{"compound": "Ba1 K1 O4 V1", "space_group": "P3̄m1", "method": "r2SCAN", "magnetic moment [μB/atom]": 0.00}
{"compound": "F7 Tl1 W1", "space_group": "R3", "method": "r2SCAN", "magnetic moment [μB/atom]": 0.00}
{"compound": "La1 Sb1 Yb1", "space_group": "I4/mmm", "method": "r²SCAN+rVV10", "magnetic moment [μB/atom]": 0.00}
{"compound": "MnPb8O", "space_group": "Cm", "method": "r2SCAN", "magnetic moment [μB/atom]": 0.00}